orthorhombic Ni6In2Sn3Sb (Pmm2, no. 25) was studied in r2SCAN, where its volume equals 17.1 Å^3/atom.

The (001) facet of orthorhombic TaW3Mo8 (Immm, no. 71) (slab thickness = 4.7 Å) was studied in PBEsol (remark: doubtful), where its mean density of states in a window of roughly ±0.2 eV centred on EF equals 2.002 states/eV per atom.